Calculations on Ca4Ga6O13 (#217) (lattice parameters set to Ca4Al6O13 values) with MACE-MPA-0 (machine-learned potential) yield a wavenumber of the lowest-lying optical phonon at the Brillouin zone centre (negative if imaginary) of -54.04 cm-1. With MACE-MPA-0+D3(BJ) (machine-learned potential), we obtain for AsCa2PS6 (#146) (+1% isotropic strain within the (0001) plane) a wavenumber of the lowest-lying optical phonon at the Brillouin zone centre (negative if imaginary) of 58.32 cm-1. Calculations on BeHg3S2Te2 (R3m) with PET-OMat-S (machine-learned potential) yield a wavenumber of the lowest-lying optical phonon at the Brillouin zone centre (negative if imaginary) of 14.06 cm-1. Calculations on AgMg2Ga (R3m) with PET-MAD-S 1.6 (machine-learned potential) yield a wavenumber of the lowest-lying optical phonon at the Brillouin zone centre (negative if imaginary) of 63.02 cm-1. With PET-OMAD-S (machine-learned potential), we obtain for beta-Sn (#141) (+2% isotropic strain within the (110) plane) a wavenumber of the lowest-lying optical phonon at the Brillouin zone centre (negative if imaginary) of 41.05 cm-1. With PET-OMat-S (machine-learned potential), we obtain for Sc4Nb4Sn3Ge (I4mm) a wavenumber of the lowest-lying optical phonon at the Brillouin zone centre (negative if imaginary) of 67.02 cm-1. With PBEsol, we obtain for Ag2CdPt (#99) a wavenumber of the lowest-lying optical phonon at the Brillouin zone centre (negative if imaginary) of 77.70 cm-1, an ab-plane electron-phonon resistivity at room temperature of 3.793 uOhm cm, a phonon-limited electrical resistivity ρc at room temperature of 3.361 uOhm cm, an electron-phonon coupling strength λ of 0.157 and an electron mean free path (EMFP) at room temperature of 30.60 nm. With HSE06, we obtain for Ru2FePd5 (I4/mmm) (remark: not the ground state; doubtful) a wavenumber of the lowest-lying optical phonon at the Brillouin zone centre (negative if imaginary) of 102.2 cm-1. With r2SCAN, we obtain for alpha-quartz O2Si (#154) (+1% isotropic strain within the (0001) plane) a wavenumber of the lowest-lying optical phonon at the Brillouin zone centre (negative if imaginary) of 124.2 cm-1, an average κL at room temperature of 5.830 W/mK, a basal-plane (⊥ c) lattice thermal conductivity at room temperature of 4.698 W/mK, a κph ∥ c at room temperature of 8.095 W/mK and an isotropic average of the lattice thermal conductivity tensor at room temperature in the absence of isotopic disorder of 5.843 W/mK. In experiments on unstrained O2Si (low-quartz, P3121), the thermal conductivity is 7.6 W/(m K) (298 K, average over crystal directions). In experiments on unstrained O2Si (α-quartz, P3121), the thermal conductivity is 6.8 W/(m K) (single crystal, in the basal plane, 273 K) and the thermal conductivity is 8.8 W/(m K) (single crystal, along c, 350 K). Calculations on HgMgS3Zn (#156) with PET-OMAD-S+D3(BJ) (machine-learned potential) yield a wavenumber of the lowest-lying optical phonon at the Brillouin zone centre (negative if imaginary) of 34.42 cm-1, an average κL at room temperature of 1.715 W/mK, a basal-plane (⊥ c) lattice thermal conductivity at room temperature of 2.351 W/mK, a κph ∥ c at room temperature of 0.442 W/mK and an isotropic average of the lattice thermal conductivity tensor at room temperature in the absence of isotopic disorder of 1.749 W/mK. With PBEsol, we obtain for Co5Al4Ge (P4/mmm) (+1% uniaxial strain along [001], other dimensions held) a wavenumber of the lowest-lying optical phonon at the Brillouin zone centre (negative if imaginary) of 87.82 cm-1. Calculations on Mg2LaBiO6 (R-3) with r2SCAN yield a wavenumber of the lowest-lying optical phonon at the Brillouin zone centre (negative if imaginary) of 88.53 cm-1. Calculations on S2Se4Sn2Zr (#12) (pressurized to 0.5 GPa) with r2SCAN+D3(BJ) yield a wavenumber of the lowest-lying optical phonon at the Brillouin zone centre (negative if imaginary) of 31.02 cm-1. With MACE-MPA-0 (machine-learned potential), we obtain for GeHfO8Sn2 (#10) a wavenumber of the lowest-lying optical phonon at the Brillouin zone centre (negative if imaginary) of 91.42 cm-1. With PBEsol, we obtain for CdSiN2 (I-42d) (+1.2% biaxial strain in the (001) plane) a wavenumber of the lowest-lying optical phonon at the Brillouin zone centre (negative if imaginary) of 122.0 cm-1, a mean clamped-ion dielectric constant of 5.859, a directionally averaged long-wavelength refractive index of 2.421 and a birefringence (ne − no) of -0.071. With PBEsol, we obtain for AuBiO8W2 (#2) a wavenumber of the lowest-lying optical phonon at the Brillouin zone centre (negative if imaginary) of 44.54 cm-1, a mean clamped-ion dielectric constant of 6.326 and a directionally averaged long-wavelength refractive index of 2.515. With r2SCAN, we obtain for Co4NiPd3Si4 (#121) (lattice parameters set to Pt4NiPd3Si4 values) (remark: doubtful) a wavenumber of the lowest-lying optical phonon at the Brillouin zone centre (negative if imaginary) of 44.32 cm-1. Calculations on Al2COSc6 (#225) with HSE06 yield a wavenumber of the lowest-lying optical phonon at the Brillouin zone centre (negative if imaginary) of 117.6 cm-1. With r2SCAN+rVV10, we obtain for ordered WSe0.25Te1.75 (#8) (uniaxial [001] strain of +1.6%, laterally clamped) a wavenumber of the lowest-lying optical phonon at the Brillouin zone centre (negative if imaginary) of 20.47 cm-1. With PET-OMat-S (machine-learned potential), we obtain for In5Mg3Ni4 (#215) a wavenumber of the lowest-lying optical phonon at the Brillouin zone centre (negative if imaginary) of 82.09 cm-1. With HSE06, we obtain for HfNiPtZn (#216) (+1% isotropic strain within the (111) plane) a wavenumber of the lowest-lying optical phonon at the Brillouin zone centre (negative if imaginary) of 92.02 cm-1. Calculations on Al3AsGaSb3 (#25) (+1.5% isotropic strain within the (100) plane) with BEEF-vdW yield a wavenumber of the lowest-lying optical phonon at the Brillouin zone centre (negative if imaginary) of 58.87 cm-1. Calculations on Pb2SSeSnTe (#44) with r2SCAN yield a wavenumber of the lowest-lying optical phonon at the Brillouin zone centre (negative if imaginary) of -67.55 cm-1. With PBEsol, we obtain for Al3InP2Sb2 (#8) (+0.75% shear, axes [010] and [001]) a wavenumber of the lowest-lying optical phonon at the Brillouin zone centre (negative if imaginary) of 41.58 cm-1.